According to DFT-PBE, a (11-20)-oriented surface of Mg<sub>2</sub>CdZnO<sub>4</sub> (space group R3m) (7.8 Å film) has an ionisation energy of 5.8 eV.
According to PET-OMAD-S (machine-learned potential), YAl3Ga2N6 (space group Pmm2) has a ΔH<sub>f</sub> of -0.9 eV atom⁻¹.
According to AM05, CoNi2Si6 (space group Immm) has a density of states N(E) averaged over approximately E<sub>F</sub> ± 0.4 eV of 0.170 states/eV per atom.
At the DFT-r2SCAN level, a neutral interstitial H atom (H<sub>i</sub>) in CdI2-type iron(II) iodide (27-atom cell, Fe-rich) (remark: doubtful: it includes the strain energy of another functional's geometry) shows an E<sub>form</sub> of 1.3 eV.